Calculated properties

With HSE06, we obtain for the orthorhombic TlF(010) surface (Pmmn) (film thickness 13.3 Å) a computed smallest direct gap of 4.625 eV.

With MS0, we obtain for trigonal ZnHfN$_2$ (P3m1) a computed smallest direct gap of 2.692 eV.

Calculations on the orthorhombic Sr$_2$OTe(010) surface (Cmcm) (film thickness 14.6 Å) with HISS yield a computed smallest direct gap of 1.631 eV.

Calculations on the (010) facet of InGaAl₂P₂Sb₂ (Cm) (6.2 Å film) with HSE06@PBE yield a computed smallest direct gap of 1.352 eV.

Calculations on the hexagonal ZnMoN$_2$(11$\bar{2}$0) surface (P6$_3$mc) (film thickness 4.3 Å) with PBEsol (remark: doubtful: the gap is so narrow that the bands may be crossed or inverted) yield a computed smallest direct gap of 0.323 eV.

With HSE06, we obtain for the (101) surface of CaCl2 (P42/mnm) (6.9 Å film) a computed smallest direct gap of 6.291 eV. In the lab, bulk CaCl2 (Pnnm) shows a band gap of 10.5 eV (single crystal, XPS and quantum yield).

Calculations on the orthorhombic SrSn$_2$Te$_3$(010) surface (Immm) (film thickness 9.6 Å) with HSEsol yield a computed smallest direct gap of 1.245 eV.

With HSE06, we obtain for the (100) surface of Cd5SSe4 (I-4) (19.1 Å film) a computed smallest direct gap of 1.297 eV.

With GW (G0W0@r2SCAN), we obtain for the orthorhombic GeSiO$_4$(010) surface (Cmmm) (film thickness 6.1 Å) a computed smallest direct gap of 6.150 eV.

With r2SCAN+SOC, we obtain for the rhombohedral InBiTe$_2$(11$\bar{2}$0) surface (R3m) (film thickness 8.8 Å) a computed smallest direct gap of 0.588 eV.

With HSE06, we obtain for Cs2ZrCl4Br2 (C2/m) a computed smallest direct gap of 4.552 eV.

Calculations on orthorhombic Ca$_2$MgAsSb (Cmc2$_1$) with HSE12s+SOC yield a computed smallest direct gap of 1.664 eV.

Calculations on the (001) surface of TlCl (Fm-3m) (12.7 Å film) with sX-LDA yield a computed smallest direct gap of 3.402 eV. Measurements on bulk TlCl (CsCl structure, Pm-3m) find a smallest direct gap of 3.41 eV (4.2 K, X6+ to X6-).

Calculations on the (001) surface of SrHN (Cmcm) (13.6 Å film) with LDA yield a computed smallest direct gap of 1.405 eV.

With GW (G0W0@PBE), we obtain for the monoclinic Ge$_2$SeTe(010) surface (Cm) (film thickness 4.0 Å) a computed smallest direct gap of 1.921 eV.

With HSE12s, we obtain for the (001) surface of PbPo (Fm-3m) (6.6 Å film) a computed smallest direct gap of 1.228 eV.